CuPtBaGe2 in #119 by r²SCAN -> ΔEf -0.6 eV per atom
Cd2SSe in #115, (110)-plane biaxial strain: +1.5% by GW (G₀W₀@HSE06) -> theoretical minimum direct energy gap 1.909 eV